With HSE06, we obtain for beryllium at the aluminum position paired with magnesium at the aluminum position in 2H-aluminum nitride (charge -1, spin 1/2, about Cs symmetry, nucleus: N with 3 Al at 1.84 to 1.87 Å and 1 Mg at 2.01 Å, 3.38 Å from the atom with the most spin, mean of 2 alike) a principal ¹⁴N hyperfine value (smallest in size) of 0.02 MHz, a principal ¹⁴N hyperfine value (middle in size) of 0.02 MHz, a principal ¹⁴N hyperfine value (largest in size) of 4.55 MHz and a core-polarization part of the isotropic ¹⁴N hyperfine coupling of -1.40 MHz.